formula, space group, system, functional, remark, result, experiment
tetragonal RhPt4Al5, P4/m, "(110) surface plane, 19.1 Å film", optPBE-vdW, -, density of states N(E) averaged over approximately EF ± 0.2 eV 0.377 states/eV per atom, -
rhombohedral CaBiO3, R3, "sodium replacing calcium (Na_Ca) (site 2 of 2), 25% Na", SCAN+rVV10, -, total spin magnetic moment of the cell 1 Bohr magnetons; maximum site-projected spin moment 0.173 Bohr magnetons, -
orthorhombic Mg3AlSc2Cd2, Immm, -, DFT (r2SCAN), -, calculated band-gap energy 0.00 eV, -
tetragonal Ba2Ca4Bi3F2, I4/mmm, "neutral bismuth vacancy (V_Bi) (8-fold site), 33-atom cell", DFT (r2SCAN), -, density of states N(E) averaged over approximately EF ± 0.4 eV 0.586 states/eV per atom, -
Au3Zn, R-3m, "Pt substituting for Au (next to 9 Au and 3 Zn), 8.33% Pt", r²SCAN+SOC, doubtful, density of states N(E) averaged over approximately EF ± 0.4 eV 0.342 states/eV per atom, -
orthorhombic magnesium telluride, Pmmn, "(010) surface plane, 14.0 Å film", SCAN+rVV10, -, electron affinity 3.10 eV, -
Pd6Cu3AgSb2, Cm, -, PET-OMAD-S (machine-learned potential), -, shear sound speed (polycrystalline) 2.069 km/s; Debye temperature derived from elastic moduli 281.6 K, -
trigonal InBP2, P3m1, "cadmium replacing indium (Cd_In) (site 1 of 2), 1 in 8", DFT (r2SCAN), -, ΔE_sub 0.01 eV, -
tetragonal Ta2Pd9Te, P4/mmm, "niobium replacing tantalum (Nb_Ta), 1 in 4", DFT (r2SCAN), -, cell parameter a 3.958 Å; unit-cell edge length c 12.21 Å; average distance from the dopant site to its 12 nearest neighbors 2.774 Å; change in average atomic volume 0.044 %, -
rhombohedral titanium ditelluride, R-3m, -, r²SCAN+D3(BJ), -, cell parameter a 3.755 Å; unit-cell edge length c 20.63 Å; D_calc 5.995 g/cm^3; mean nearest-neighbour (NN) spacing 2.763 Å; mean layer spacing 6.876 Å, "TiTe2 (hexagonal, P-3m1): density = 6.34 g/cm³"
D1a MoNi4, -, "(101) surface plane, 6.0 Å film", DFT (r2SCAN), -, density of states N(E) averaged over approximately EF ± 0.2 eV 1.238 states/eV per atom, -
Pd5Au2Zn2, C2/m, "(010) surface, 6.0 Å film", SG4, -, work function Φ 4.82 eV, -
monoclinic Cs3Li2Br5, Cm, "selenium replacing bromine (Se_Br) (3-fold site), 1 in 15", DFT (r2SCAN), -, total spin magnetic moment of the cell 1 Bohr magnetons; maximum site-projected spin moment 0.566 Bohr magnetons, -
Hf2Te3, P21/m, -, DFT (LDA), doubtful, density of states N(E) averaged over approximately EF ± 0.2 eV 0.364 states/eV per atom, -
monoclinic Zn2STe, Cm, -, DFT-PBEsol, -, cell parameter a 6.998 Å; b-axis lattice constant 4.040 Å; unit-cell edge length c 20.01 Å, -
rhombohedral Tl2InWO3F3, R3, -, DFT-PBEsol, -, CBM effective mass 1.42 m₀, -
rhombohedral CsCrTe2, R3m, -, MS-B86bl, -, maximum site-projected spin moment 3.289 Bohr magnetons, -
tetragonal cadmium selenide, P42/mnm, -, DFT (LDA), -, calculated band-gap energy 0.43 eV, CdSe (phase not stated): band gap = 1.8 eV (bulk value)
cubic Laves phase TiCo2, -, "lead replacing cobalt (Pb_Co), 1 in 16", DFT (LDA), doubtful: it includes the strain energy of another functional's geometry, ΔE_sub 3.70 eV, -
YbPd2Si, Pnma, "(010) surface, 6.9 Å film", hybrid DFT (HSE06), -, work function Φ 3.84 eV, -
orthorhombic TiHf2NbO8, Cmmm, "neutral oxygen vacancy (V_O) (next to 2 Hf and 1 Ti), 24-atom cell", r²SCANh, -, calculated largest spacing between adjacent energy levels near the Fermi level 2.387 eV; calculated occupied-unoccupied gap 0.977 eV; total spin magnetic moment of the cell 2 Bohr magnetons; maximum site-projected spin moment 0.775 Bohr magnetons, -
tetragonal Co2Pt2NiAl, P4mm, "(110) surface plane, 7.6 Å film", DFT-PBEsol, -, density of states N(E) averaged over approximately EF ± 0.2 eV 1.184 states/eV per atom; maximum site-projected spin moment 2.039 Bohr magnetons, -
tetragonal tungsten trioxide, P-421m, "gold replacing tungsten (Au_W), 25% Au", CAM-B3LYP, "doubtful: the moment doesn't fit the electron count, so bands are partly filled on this k-mesh", calculated largest spacing between adjacent energy levels near the Fermi level 0.485 eV; calculated occupied-unoccupied gap 0.000 eV; total spin magnetic moment of the cell 0.500 Bohr magnetons; maximum site-projected spin moment 0.196 Bohr magnetons, undoped WO3 (P21/c): band gap = 2.6 eV (bulk)
hexagonal Mo2CSi, P-6m2, "(11-20) surface plane, 4.4 Å film", MS-B86bl, -, density of states N(E) averaged over approximately EF ± 0.2 eV 0.675 states/eV per atom, -